First-principles data

PBEsol gives hexagonal Y₂Tc₃Ir (space group P6₃/mmc, #194) a density ρ of 10.38 g/cm³ and a density of states at the Fermi energy of 0.59 per eV per atom.
PBEsol predicts that hexagonal Hf₃Sn₂B₃ (space group P6̄m2, #187) has a density ρ of 11.11 g/cm³, a formation energy ΔEcp relative to the most competing phases of 19 meV atom⁻¹ and a density of states at the Fermi energy of 0.17 per eV per atom.
r2SCAN+U gives monoclinic BaW₂O₆ (space group C2/m, #12) a density ρ of 7.08 g/cm³.
r2SCAN+U predicts that tetragonal SrLaAlVO₆ (space group I4̄, #82) has a density ρ of 5.94 g/cm³.
r²SCAN predicts that orthorhombic MoPd₂ (space group Immm, #71) has a density ρ of 11.55 g/cm³, a formation energy ΔEcp relative to the most competing phases of -11 meV atom⁻¹, a crystal binding energy relative to isolated atoms of 4.69 eV atom⁻¹ and a density of states at the Fermi energy of 0.67 per eV per atom.
r²SCAN gives orthorhombic SrReO₄ (space group Cmcm, #63) a density ρ of 6.83 g/cm³, a formation energy ΔEcp relative to the most competing phases of 30 meV atom⁻¹, a crystal binding energy relative to isolated atoms of 5.79 eV atom⁻¹ and a density of states at the Fermi energy of 0.25 per eV per atom.
PBEsol predicts that hexagonal CaRh₃Zn₂ (space group P6/mmm, #191) has a density ρ of 8.04 g/cm³, a formation energy ΔEcp relative to the most competing phases of 93 meV atom⁻¹ and a density of states at the Fermi energy of 0.95 per eV per atom.
r²SCAN predicts that trigonal La₄O₄TeSe (space group P3̄m1, #164) has a density ρ of 6.32 g/cm³, a formation energy ΔEcp relative to the most competing phases of 57 meV atom⁻¹ and a crystal binding energy relative to isolated atoms of 6.48 eV atom⁻¹.
r²SCAN gives rhombohedral Ni₉Pt₇ (space group R3̄m, #166) a density ρ of 15.04 g/cm³, a formation energy ΔEcp relative to the most competing phases of 39 meV atom⁻¹, a crystal binding energy relative to isolated atoms of 5.18 eV atom⁻¹ and a density of states at the Fermi energy of 0.75 per eV per atom.
r²SCAN predicts that cubic La₆UN₈ (space group Fm3̄m, #225) has a density ρ of 6.90 g/cm³ and a formation energy ΔEcp relative to the most competing phases of 74 meV atom⁻¹.
r2SCAN+rVV10 gives hexagonal InTaW₈Se₆S₁₂ (space group P6₃/mmc, #194) a density ρ of 7.02 g/cm³, a formation energy ΔEcp relative to the most competing phases of 38 meV atom⁻¹ and a crystal binding energy relative to isolated atoms of 5.49 eV atom⁻¹.
r²SCAN predicts that triclinic In₁₇RuMo₂SbO₃₆ (space group P1, #1) has a density ρ of 7.05 g/cm³, a formation energy ΔEcp relative to the most competing phases of 45 meV atom⁻¹ and a crystal binding energy relative to isolated atoms of 4.66 eV atom⁻¹.